Computed values

Q: What does r²SCAN molecular dynamics give for the recoil ejection of HfCl from the surface of reconstructed bare monoclinic HfO₂(001) with 0.9 nm⁻² of O sites then each taken by 2 Cl (kick along the outward normal to the group HfCl as a whole, which has 4 Hf-O bonds to the surface and whose Hf lies 1.77 Å below the highest atom, 1.06 nm² cell at 0 K, one trajectory after a recoil of 20.65 eV, the departing fragment being the kicked atoms with any ligands that hung on them, less any that have broken away) (remark: may be off, as the trajectory didn't conserve energy well)?
A: The Δz of the departing fragment at 13.51 fs is 0.57 Å, the Δz of the departing fragment at 26.5 fs is 1.08 Å, the Δz of the departing fragment at 39.99 fs is 1.56 Å, the Δz of the departing fragment at 53.78 fs is 2.00 Å, the Δz of the departing fragment at 73.38 fs is 2.54 Å and the Δz of the departing fragment at 93.4 fs is 3.02 Å.

Q: What does r²SCAN molecular dynamics give for the recoil ejection of SiF(OH) from the surface of α-quartz SiO₂(0001) with 9.7 geminal silanols per nm² after addition of 0.7 HF per nm² (kick along the outward normal to the group SiF(OH) as a whole, which has 2 Si-O bonds to the surface and whose Si lies 3.17 Å below the highest atom, 1.44 nm² cell at 0 K, one trajectory after a recoil of 18.82 eV, the departing fragment being the kicked atoms with any ligands that hung on them, less any that have broken away) (remark: may be off, as the trajectory didn't conserve energy well)?
A: The Δz of the departing fragment at 138.2 fs is 3.51 Å, the Δz of the departing fragment at 175.55 fs is 4.01 Å, the Δz of the departing fragment at 218.84 fs is 4.51 Å, the Δz of the departing fragment at 251.13 fs is 5.02 Å and the Δz of the departing fragment at 281.71 fs is 5.51 Å.